Simulation summary

| formula | case | theory | remark | result |
|---|---|---|---|---|
| clean TiN(100) | bis(acetylacetonato)dicarbonylruthenium adsorbed on a full inhibitor layer of butanethiol (bound by BuSH → C4H9S* + ½ H2; 5.6 per nm²), at a gas pressure of 10 Pa, in a 1.78 nm² simulation cell | transition-state theory on rev-vdW-DF2//r²SCAN+rVV10 | not checked against measurements; the reference layer relaxed to a lower form; with estimated vibrations | log10 of the equilibrium fractional coverage by the intact molecule at 250 °C, ignoring reactions -11.8 |
| amorphous SiO₂ with 4.1×10¹⁴ OH/cm² | MoO2Cl2 adsorbed on a full inhibitor layer of benzoic acid (bound by PhCOOH + OH* → C7H5O2* + H2O; 3.4 per nm²), at a gas pressure of 10 Pa, in a 1.45 nm² simulation cell | transition-state theory on rev-vdW-DF2//r²SCAN+rVV10 | not checked against measurements; one patch of a glass that a learned potential made; the slab has a lower form; with estimated vibrations | log10 of the equilibrium fractional coverage by the intact molecule at 400 °C, ignoring reactions -10.7 |
| amorphous HfO₂ with 6.7×10¹⁴ OH/cm² | bis(cyclopentadienyl)cobalt adsorbed, at a gas pressure of 10 Pa, in a 1.19 nm² simulation cell | transition-state theory on HSE06-D3(BJ)//r²SCAN+rVV10 | not checked against measurements; one patch of a glass that a learned potential made | log10 of the equilibrium fractional coverage by the intact molecule at 250 °C, ignoring reactions -1.6 |
| clean (110) surface of tungsten | pentakis(dimethylamido)tantalum adsorbed on a full inhibitor layer of aniline (bound by aniline → C6H6N* + ½ H2; 2.7 per nm²), less one molecule per cell,, at a gas pressure of 10 Pa, in a 1.48 nm² simulation cell | transition-state theory on rev-vdW-DF2//r²SCAN+rVV10 | not checked against measurements; with estimated vibrations | log10 of the equilibrium fractional coverage by the intact molecule at 250 °C, ignoring reactions -7.6 |